According to r²SCAN, Gd15BiO24 (R3, rhombohedral) (remark: the magnetic order is undecided) has a magnetic moment of 0.2 μB/atom. According to r²SCAN, a (0 2 5) slab of Pb3In2Te3I2 (Cmcm, orthorhombic) has a surface energy of 0.1 J/m2. At the r²SCAN level, Sc5ON4 (I4/m) shows a density of 4.38 g/cm³, an energy above competing phases of -1 meV/atom, a cohesive energy of 6.67 eV/atom and a states at Fermi level of 0.15 per eV per atom. At the r2SCAN+rVV10 level, the (111) surface of ZrCo (Cmcm) shows a work function of 4.0 eV.